At the GGA-PBEsol level, Au2 Rh1 Ta1 in P4/mmm shows a mean density of states in a window of roughly ±0.2 eV centred on EF of 1.166 states/eV per atom, a mean carrier speed at the Fermi energy of 2.637 10⁵ m/s, a modulus of rigidity (Hill average) of 52.99 GPa, a Hill Young's modulus EH of 147.6 GPa, a C11 of 317.8 GPa and a C12 of 158.4 GPa. At the GGA-PBEsol level, Gd1 O1 Si1 in C2/m shows a largest atomic spin magnetic moment of 6.800 μB. At the WC level, γ-Ge3N4 in Fd-3m (-1% uniaxial strain along [001]) shows a calculated minimum direct energy gap of 2.027 eV. At the LDA level, Au1 In1 Mg1 in F4̄3m (remark: without LO-TO splitting) shows an ω_max(Γ) of 215 cm⁻¹. According to MS-PBEl, Bi2 Cl1 In1 Se1 Te3 in Cm (remark: doubtful: it includes the strain energy of another functional's geometry) has a formation energy from the elements of -0.3 eV atom⁻¹. According to PET-OMat-S (machine-learned potential), BaY3Pd in Pm-3m has a modulus of rigidity (Hill average) of 18.93 GPa, a Hill Young's modulus EH of 49.19 GPa, a C11 of 71.73 GPa, a C12 of 25.34 GPa, a C44 of 16.52 GPa and a Voigt-Reuss-Hill Poisson ratio ν_VRH of 0.299. According to HSE, Al1 Mn1 Sn1 in I4mm has a calculated Eg of 1.8 eV. According to TPSS, Ba1 Br4 I4 Sr3 in I4mm (remark: doubtful: it includes the strain energy of another functional's geometry) has an alloy formation enthalpy from the P4/nmm parent compounds BaBrI and SrBrI of 3.649 meV atom⁻¹. At the rSCAN level, Ge1 S1 Se1 in I2₁2₁2₁ (remark: doubtful) shows a reciprocal of the direction-averaged inverse hole effective mass of 1.306 m₀. At the GGA-PBEsol level, Ga2 In5 P3 Sb4 in R3m shows a modulus of rigidity (Hill average) of 22.81 GPa, a Hill Young's modulus EH of 59.48 GPa, a C11 of 79.21 GPa, a C12 of 35.74 GPa, a C13 of 31.22 GPa and a C33 of 102.2 GPa. According to PBEsol+U, Hg2 Mg2 S5 Zn1 in R3m (-2.25% biaxial strain in the (11-20) plane, other dimensions held) has a calculated minimum direct energy gap of 0.554 eV. According to HSE06+D3(BJ), Pt1 Se3 Te1 Zr1 in P3m1 has a calculated Eg of 0.0 eV.